Computed values

- in-plane migration of the substitutional Zr plus Ru-site vacancy pair along the Σ3 (111)[1-10] symmetric tilt boundary of RuAl with the CsCl structure: DFT-r2SCAN (remark: not checked against measurements; the defect's lowest form includes an antisite, and might come apart) segregation energy from the same defect in bulk RuAl (negative if bound) -1.39 eV